- tetragonal Rh3Cu(100) (I4/mmm, tetragonal), 3.7 Å thick layer: PBEsol work function φ 5.21 eV
- monoclinic iridium monosilicide(010) (P2_1/c, monoclinic), 15.9 Å thick layer: r2SCAN+SOC computed energy gap 0.00 eV
- orthorhombic MgZn2S2Te(010) (Imm2, orthorhombic), 10.2 Å thick layer: r2SCAN VBM depth below vacuum 5.26 eV
- TaTi2Si3 (P2/m): PBEsol Debye temperature from elastic wave velocities 408.9 K
- monoclinic ordered Hg0.5Zn0.5S (Cm, monoclinic): HSE06 computed minimum direct band gap 1.516 eV
- Fe3Co5Ni2 (Cm): MACE-MPA-0 (machine-learned potential) incompressibility 166 GPa
- orthorhombic Mg2Y3Au3In (Amm2, orthorhombic): TASK average DOS within approximately ±0.2 eV of the Fermi level 0.584 states/eV per atom
- tetragonal In2GeS(110) (I-42d, tetragonal), 8.5 Å thick layer: SCAN (remark: doubtful: it includes the strain energy of another functional's geometry) surface energy γ 0.50 J m-2